First-principles data

[RPBE//r²SCAN+rVV10] CoCl2(10-14) plus one CoCl2 unit, reaction Co* + 2 Cl* + 2 CH3CN(g) → CoCl2(CH3CN)2(g) at the added Co atom (originally bonded to 4 Cl), 1.49 nm² supercell (remark: not checked against measurements; its electronic state is in doubt): overall reaction energy per atom removed = -0.95 eV
[HSE06 on r²SCAN geometries] amorphous InGaZnO_x (In/Ga/Zn molar ratio 2/1/2), Ga atom (bonded to 4 O; 3.52 Å from the defect) at interstitial H (charge -1; as H on metal; nearest metals Ga at 1.7 Å, In at 1.8 Å, Zn at 3.0 Å, In at 3.0 Å and Zn at 3.1 Å) (remark: such values missed their lab check; a learned potential made the glass; usually not the lowest form at this charge; includes a lasting rearrangement of the glass): ⁷¹Ga C_Q = -13.7 MHz
[PBEsol ΔSCF on r²SCAN+rVV10 geometries] (101) face of alpha-cristobalite SiO2 carrying 4.9 hydroxyls per square nanometre as single silanols, Ir atom (in a molecule with no bond to the surface; bonded to 9 C) of intact adsorbed (1,3-cyclohexadiene)(methylcyclopentadienyl)iridium, at a coverage of 0.61/nm² (remark: not checked against measurements; less sure for a transition metal in a compound): core-level Ir 4f7/2 binding-energy shift (relative to Ir bonded to 9 C in gaseous Ir(MeCp)(chd)) = 0.09 eV
[B3LYP-D4/C-PCM] fourth TS on the aqueous pathway for HF2⁻-induced Si–N bond cleavage in the SiF3–N(CH3)2 cluster representing SiCN, 3 further explicit waters, etchant at 1 mol/L, associative path; at this point: Si-N breaks: r(Si–N_leaving) = 2.864 Å, imag. freq. (abs. value) = 85 cm-1
[r²SCAN+rVV10] bare Pt(111), Cl atom (bonded to 3 Pt of the surface) of the adsorbed product of the step MoOCl4 → MoOCl3* + Cl*, coverage 0.94 per nm² (remark: the program warned about the relaxation's electronic state; the product may have lower forms): shortest Cl–Pt bond length to the surface = 2.46 Å, length of the longest bond from chlorine to surface platinum = 2.47 Å, height along the surface normal, measured from the adsorbate-free slab's topmost heavy atom = 1.8 Å
[DFT (PBEsol)] a 4-atom Nb cluster on bare GaN(10-10), lowest form found, unreacted with the surface (remark: the same calculation in r2SCAN+rVV10 missed its lab check; the program warned about an electronic state; the flat form isn't level): average energy per atom needed to remove all atoms of the cluster from the surface to vacuum as free atoms = 6.02 eV
[rev-vdW-DF2] the reaction Si3H8* → SiH3SiHSiH3* + H* on Si-terminated Mo3Si(110) precovered with 14.8 F per nm², 1.35 nm² cell (remark: this method missed its lab check on clean surfaces' barriers; the surface itself rearranges; the layer rearranges into a lower form than its reference; counts from the reactant's rearranged layer; may include a further rebuilding of the surface): reverse reaction barrier with respect to separately adsorbed products = 0.94 eV
[r²SCAN-D4/SMD//B3LYP-D4] aqueous Ge-Ge bond cleavage of Ge(OH)-Ge by HF2⁻, ten-atom germanium cage capped with H, corner site, as on the (111) face (cluster model), explicit solvation by 3 further H2O, 1 mol dm⁻³ etchant, associative mechanism as an alternative to the lowest route found (remark: this method missed its lab check; rough, as a constrained structure stands in for a saddle; ωB97M-V's barriers for Ge and SiGe are far above those from measured etch rates): maximum Gibbs energy rise from the reactants or any minimum to a later transition state at 25 °C = 121.7 kJ mol⁻¹